{"compound": "CaPb2MgO6", "space_group": "No. 146", "method": "diffusion Monte Carlo on cohesion (with LDA's fixed nodes)", "cohesive energy by diffusion Monte Carlo [eV per atom]": 4.51}